- TiAl3-type VPt3: GGA-PBEsol density of states within about 0.2 eV of the Fermi level 0.933 states/eV per atom, mean Fermi velocity 3.084 10⁵ m/s, spin polarisation near the Fermi level 26.80 %, largest spin moment on one atom 0.506 μB [experimental value: VPt3 (phase not stated): ordered moment 1 μB (for V, 1.7 K, atomically ordered)]
- Nb3Au2 (I4/mmm): SCAN density of states within about 0.2 eV of the Fermi level 0.654 states/eV per atom
- LiCu8 (I4/mmm): HSE06 hybrid DFT density of states within about 0.2 eV of the Fermi level 0.241 states/eV per atom
- HfV2C2 (R-3m), under uniaxial strain of +3% in the [11-20] direction, other dimensions fixed: r2SCAN meta-GGA density of states within about 0.2 eV of the Fermi level 0.404 states/eV per atom, energy relative to the unstrained cell 13.41 meV/atom, uniaxial stress, positive in tension 12.01 GPa
- Hf2VW3 (P4/mmm): HSE06 hybrid DFT density of states within about 0.2 eV of the Fermi level 1.020 states/eV per atom
- ZrMoSnSe6 (P3m1): rev-vdW-DF2 density of states within about 0.2 eV of the Fermi level 0.271 states/eV per atom
- niobium monosulfide (P63/mmc), wurtzite input cell: GFN1-xTB (tight binding) density of states within about 0.2 eV of the Fermi level 3.660 states/eV per atom, mean Fermi velocity 0.881 10⁵ m/s
- MgInSnPb (P4mm): BLYP density of states within about 0.2 eV of the Fermi level 0.481 states/eV per atom
- LaSn (Pm-3m): HSE06 hybrid DFT density of states within about 0.2 eV of the Fermi level 1.128 states/eV per atom, mean Fermi velocity 4.844 10⁵ m/s
- CaNi2Ga (P63/mmc): TM density of states within about 0.2 eV of the Fermi level 0.629 states/eV per atom
- TiFePt2 (I4/mmm): HSE12s density of states within about 0.2 eV of the Fermi level 0.283 states/eV per atom, spin polarisation near the Fermi level -5.83 %, largest spin moment on one atom 3.601 μB
- Sc2AsSb (R-3m): r2SCAN meta-GGA density of states within about 0.2 eV of the Fermi level 0.151 states/eV per atom, mean Fermi velocity 6.665 10⁵ m/s
- TiNbMo2O6 (R3), in the unit cell of TiVMo2O6: DFT-LDA density of states within about 0.2 eV of the Fermi level 0.740 states/eV per atom, spin polarisation near the Fermi level -4.05 %, largest spin moment on one atom 0.176 μB
- Mg3Y3PtCu2 (P-62m), at 8 GPa: r2SCAN meta-GGA density of states within about 0.2 eV of the Fermi level 0.917 states/eV per atom
- Sn4CdTe5 (I4): GGA-PBEsol density of states within about 0.2 eV of the Fermi level 0.129 states/eV per atom
- V2Pt3Zn (P4/mmm): GGA-PBEsol density of states within about 0.2 eV of the Fermi level 0.587 states/eV per atom
- SrPdNiGa5 (Imm2): AM05 density of states within about 0.2 eV of the Fermi level 0.294 states/eV per atom
- NiCuIn2 (P-6m2): DFT-LDA density of states within about 0.2 eV of the Fermi level 0.520 states/eV per atom
- La2Cd2Ge (Cmcm): vdW-DF2 density of states within about 0.2 eV of the Fermi level 0.943 states/eV per atom
- ordered In0.25Ga0.75Ni (R-3m), under uniaxial strain of +4.5% in the [11-20] direction: r2SCAN meta-GGA density of states within about 0.2 eV of the Fermi level 0.417 states/eV per atom, energy relative to the unstrained cell 9.042 meV/atom, uniaxial stress, positive in tension 5.255 GPa
- FeCoIn (I4mm): DFT-LDA density of states within about 0.2 eV of the Fermi level 0.852 states/eV per atom, mean Fermi velocity 3.119 10⁵ m/s, spin polarisation near the Fermi level -46.13 %, shear modulus (Hill average) 58.04 GPa, Young's modulus (Hill average) 155.5 GPa, elastic constant C11 205.4 GPa
- TaNbTe (P4mm): vdW-DF3-opt1 density of states within about 0.2 eV of the Fermi level 0.766 states/eV per atom
- TiAuB (P-3m1): r2SCAN meta-GGA density of states within about 0.2 eV of the Fermi level 0.383 states/eV per atom
- V3Pb (Cmcm): optB88-vdW density of states within about 0.2 eV of the Fermi level 0.869 states/eV per atom